Calculated properties

We ran HISS on N_O + H near the a-Al2O3/bixbyite-In2O3(001) interface (distance to interface 1: 7.2 Å, bixbyite In2O3 side) (remark: one site in one model; shallow levels aren't counted; the passivant doesn't stay bonded at the defect; a nearby site is lower; a lower state of another sort isn't counted; includes a wider rearrangement of the stack; a more oxidized form may be more stable; its depth differs with its charge) and found that its stable charge with the Fermi level at the VBM of bixbyite In2O3 is 6 e.